PET-MAD-S 1.6 (machine-learned potential) run on (100) ZnTl₂F₄ surface (No. 139), 4.1 Å thin film finished: surface energy γ = 0.28 J/m^2
rMS-RPBEl run on (100) AlZn₂Y₂ surface (No. 127), 13.8 Å thin film (remark: doubtful: it includes the strain energy of another functional's geometry) finished: surface energy γ = 1.22 J/m^2
EAM (force field) run on AlCu (P21/m), (010) surface, 11.9 Å film finished: surface energy γ = 1.26 J/m^2
LDA run on USi (Pnma), (010) surface, 7.0 Å film (remark: doubtful: it includes the strain energy of another functional's geometry) finished: surface energy γ = 1.48 J/m^2
HSE06 run on Al2C (P63/mmc), (11-20) surface, 9.3 Å film (remark: doubtful: it includes the strain energy of another functional's geometry) finished: surface energy γ = 1.76 J/m^2
r2SCAN run on Si3CGe2 (P3m1), (11-20) surface, 5.5 Å film finished: surface energy γ = 0.91 J/m^2
HSEsol+SOC run on Ti2MoAl (P4/mmm), (110) surface, 9.1 Å film (remark: doubtful: it includes the strain energy of another functional's geometry) finished: surface energy γ = 2.51 J/m^2
PET-OMAD-S (machine-learned potential) run on (100) potassium trisulfide surface (No. 36), 7.2 Å thin film finished: surface energy γ = 0.25 J/m^2
LDA run on MnRhCoZn (F-43m), (110) surface, 4.1 Å film (remark: doubtful: it includes the strain energy of another functional's geometry) finished: surface energy γ = 2.69 J/m^2
PBEsol run on (010) Ta₂HfC₂ surface (No. 71), 6.5 Å thin film finished: surface energy γ = 2.46 J/m^2
PBEsol run on (100) RuPS surface (No. 14), 10.7 Å thin film finished: surface energy γ = 1.40 J/m^2
HSE06 run on (11-20) Sn₂Pb₃Se₂Te₃ surface (No. 160), 4.4 Å thin film finished: surface energy γ = 0.16 J/m^2